Calculated properties

Within r²SCAN, an In atom (bonded to 5 O; 3.34 Å from the defect) at interstitial H (charge -1; as H on metal; nearest metals In at 1.9 Å, In at 2.3 Å, Ga at 3.2 Å, In at 3.2 Å and In at 3.3 Å) in low-density a-InGaZnO4 model with ρ = 5.53 g·cm⁻³ (remark: such values missed their lab check, which had only other elements; a learned potential made the glass; usually not the lowest form at this charge) is found to have a ¹¹⁵In nuclear quadrupole coupling constant (C_Q) of 271 MHz and a ηQ of 0.48.